Task: estimate the ωB97M-V//ωB97X-D3(BJ) result for the gas-phase ion-pair formation e⁻ + CuCp(N2) → Cu(N2)⁺ + Cp⁻ + e⁻ (remark: not checked against measurements).
Answer: thermochemical threshold energy at 0 K 8.22 eV

Task: estimate the ωB97M-V//ωB97X-D3(BJ) result for the gas-phase dissociative ionization e⁻ + Ti(C5Me5) → Ti + C5Me5⁺ + 2 e⁻ (remark: not checked against measurements; a ground state's spin is unsure).
Answer: thermochemical threshold energy at 0 K 9.98 eV

Task: estimate the B2GP-PLYP-D3(BJ)//ωB97X-D3(BJ) result for the gas-phase ion-pair formation e⁻ + GeMe2 → GeMe⁺ + CH3⁻ + e⁻ (remark: not checked against measurements; a structure keeps a stray imaginary mode).
Answer: thermochemical threshold energy at 0 K 9.69 eV

Q: What does ωB97M-V//ωB97X-D3(BJ) give for dissociative electron attachment to gas-phase SnOCl2 yielding SnOCl⁻ + Cl (remark: not checked against measurements)?
A: The thermochemical threshold energy at 0 K is -0.44 eV.

Task: estimate the PBE0-D3(BJ)//ωB97X-D3(BJ) result for the gas-phase dissociative ionization e⁻ + Zr(MeCp)2Me(OMe) → Zr(MeCp)2(OMe)⁺ + CH3 + 2 e⁻ (remark: not checked against measurements).
Answer: thermochemical threshold energy at 0 K 7.82 eV

Task: estimate the r2SCAN-D4//ωB97X-D3(BJ) result for the gas-phase dissociative ionization e⁻ + Hf(NEtMe)2 → Hf(NEtMe) + NEtMe⁺ (rearranged) + 2 e⁻ (remark: not checked against measurements).
Answer: thermochemical threshold energy at 0 K 8.90 eV

Task: estimate the B2GP-PLYP-D3(BJ)//ωB97X-D3(BJ) result for dissociative electron attachment to gas-phase RuH2(PF3)4 yielding RuH(PF3)4⁻ + H (remark: not checked against measurements).
Answer: thermochemical threshold energy at 0 K -0.54 eV

Q: What does CCSD(T)//ωB97X-D3(BJ) give for the gas-phase dissociative electron attachment e⁻ + AlMe2(GeH3) → AlMe(GeH3)⁻ + CH3 (remark: not checked against measurements)?
A: The thermochemical threshold energy at 0 K is 1.92 eV.

Q: What does B2GP-PLYP-D3(BJ)//ωB97X-D3(BJ) give for the EI fragmentation Fe(CO)2(NO)2 + e⁻ → [NO]⁺ + Fe(CO)2(NO) + 2e⁻ (gas phase) (remark: not checked against measurements)?
A: The thermochemical threshold energy at 0 K is 10.75 eV.

Task: estimate the PBE0-D3(BJ)//ωB97X-D3(BJ) result for YH(OH)⁺ formation from gas-phase YH2(OH) (e⁻ + YH2(OH) → YH(OH)⁺ + H + 2e⁻) (remark: not checked against measurements).
Answer: thermochemical threshold energy at 0 K 8.72 eV

Task: estimate the PBE0-D3(BJ)//ωB97X-D3(BJ) result for GaCl⁻ formation through loss of neutral PH3 in DEA to gaseous GaCl(PH3) (remark: not checked against measurements).
Answer: thermochemical threshold energy at 0 K -0.08 eV

Q: What does B2GP-PLYP-D3(BJ)//ωB97X-D3(BJ) give for the gas-phase dissociative electron attachment e⁻ + WH2F3 → WHF3⁻ + H (remark: not checked against measurements; a ground state's spin is unsure)?
A: The thermochemical threshold energy at 0 K is 0.66 eV.

Q: What does ωB97M-V//ωB97X-D3(BJ) give for the gas-phase dissociative electron attachment e⁻ + EtSH → CH2SH + CH3⁻ (parent molecule: ethanethiol) (remark: not checked against measurements)?
A: The thermochemical threshold energy at 0 K is 3.50 eV.

Q: What does r2SCAN-D4//ωB97X-D3(BJ) give for dissociative electron attachment to gas-phase GaCl2(NSi2H6) yielding GaCl(NSi2H6)⁻ + Cl (remark: not checked against measurements)?
A: The thermochemical threshold energy at 0 K is 1.38 eV.

Task: estimate the ωB97M-V//ωB97X-D3(BJ) result for the gas-phase ion-pair formation e⁻ + WO2(OMe) → WO(OMe)⁺ + O⁻ + e⁻ (remark: not checked against measurements; a ground state's spin is unsure).
Answer: thermochemical threshold energy at 0 K 13.41 eV

Task: estimate the PBE0-D3(BJ)//ωB97X-D3(BJ) result for Mo(C4H6)(CO)2⁻ formation through loss of neutral CO in DEA to gaseous Mo(C4H6)(CO)3 (ligand: butadiene) (remark: not checked against measurements).
Answer: thermochemical threshold energy at 0 K 0.57 eV

Q: What does B2GP-PLYP-D3(BJ)//ωB97X-D3(BJ) give for the gas-phase dissociative ionization e⁻ + HfCl3(OSiMe3) → HfCl3⁺ + OSiMe3 + 2 e⁻ (remark: not checked against measurements)?
A: The thermochemical threshold energy at 0 K is 14.11 eV.

Task: estimate the r2SCAN-D4//ωB97X-D3(BJ) result for the reaction P(SH)3(g) + e⁻ → P(SH)2(g) + SH⁻(g) (remark: not checked against measurements).
Answer: thermochemical threshold energy at 0 K 0.26 eV

Q: What does B2GP-PLYP-D3(BJ)//ωB97X-D3(BJ) give for the dissociative attachment process e + HfCl2(OH)2 → Cl⁻ + HfCl(OH)2 in the gas phase (remark: not checked against measurements)?
A: The thermochemical threshold energy at 0 K is 1.83 eV.

Q: What does CCSD(T)//ωB97X-D3(BJ) give for the gas-phase dissociative ionization e⁻ + Ni(CO)2(NH3) → Ni(CO)(NH3) + CO⁺ + 2 e⁻ (remark: not checked against measurements)?
A: The thermochemical threshold energy at 0 K is 15.11 eV.

Task: estimate the ωB97M-V//ωB97X-D3(BJ) result for the gas-phase dissociative electron attachment e⁻ + GeMe3(iPr) → GeMe2(iPr) + CH3⁻ (remark: not checked against measurements).
Answer: thermochemical threshold energy at 0 K 3.39 eV

Q: What does B2GP-PLYP-D3(BJ)//ωB97X-D3(BJ) give for the electron-impact fragmentation of ZrHF3 gas into the cation ZrF3⁺ and the atomic anion H⁻ (remark: not checked against measurements)?
A: The thermochemical threshold energy at 0 K is 10.49 eV.

Task: estimate the B2GP-PLYP-D3(BJ)//ωB97X-D3(BJ) result for the gas-phase dissociative ionization e⁻ + SiMe(OEt)3 → SiMe(OEt)2 + OEt⁺ (rearranged) + 2 e⁻ (remark: not checked against measurements).
Answer: thermochemical threshold energy at 0 K 11.51 eV

Q: What does B2GP-PLYP-D3(BJ)//ωB97X-D3(BJ) give for the gas-phase dissociative electron attachment e⁻ + AsBr2 → AsBr + Br⁻ (remark: not checked against measurements)?
A: The thermochemical threshold energy at 0 K is -0.67 eV.